DFT results

## Ru2CaSrO6 (space group Amm2), Cl substituting for O (ClO) (site 2 of 4), 1 in 18
DFT (PBEsol) results
substitution energy: 2.72 eV

## Ni2BaSi (space group R-3m), (10-10) slab, 11.6 Å film
r2SCAN+rVV10 results
work function: 3.16 eV